- NbN (space group I41md), -2% biaxial strain in the (100) plane: DFT (PBE) energy relative to the unstrained cell 21.28 meV/atom, mean in-plane stress, positive in tension -15.82 GPa
- HfTi3Se5O3 (space group Pmm2), at 9 GPa: DFT (PBEsol) volume 17.1 Å³/atom
- trigonal Mg3Zn5S7Se (space group P3m1), biaxially strained by +1% in the (11-20) plane: HSE06@PBE theoretical band gap 2.70 eV
- monoclinic HfSiO4 (space group P2), ε_[010] = -0.75%, uniaxial: DFT (PBEsol) electron effective mass 0.61 m_e
- trigonal LaAgZnAs2 (space group P3m1), shear strain of +1.8% between the [1-100] and [0001] directions: DFT (PBEsol) energy relative to the unstrained cell -0.165 meV/atom, shear stress -0.106 GPa
- monoclinic ScGa2BN4 (space group Pm): MACE-MPA-0 (machine-learned potential) volume 10.8 Å³/atom
- hexagonal SbI3 (space group P63): HSE06@PBE theoretical smallest direct gap 2.527 eV [lab value: SbI3 (R-3): band gap 2.3 eV]
- trigonal Ge3Si (space group P3m1): DFT-LDA (remark: without LO-TO splitting) highest zone-center phonon 404 cm-1